r2SCAN+rVV10 predicts that PH3 adsorbed on bare Ge(100), with buckled dimers (p(2×2)) (coverage 0.78 per nm², intact) has a shortest bond from adsorbate P to surface Ge of 2.39 Å and a maximum change in P–H bond length upon adsorption of -0.010 Å.